Computed values

DFT (r2SCAN) gives P42/nmc tetragonal Hf₀.₅Zr₀.₅O₂, Sc on 12.5% of cation sites, compensating O vacancies on 3.12% of O sites (epitaxially strained to the (111) plane of the polar phase at +2% biaxial strain, in its own lowest-energy orientation, single Hf₁₄Zr₁₄Sc₄O₆₂ SQS) (remark: the same calculation in r2SCAN+rVV10 missed its lab check; the polar phase is strongly distorted; the tetragonal cell is distorted, and is tetragonal only on average) an energy difference from the polar Pca2_1 film, E − E_film(Pca2_1) of -12.1 meV per formula unit.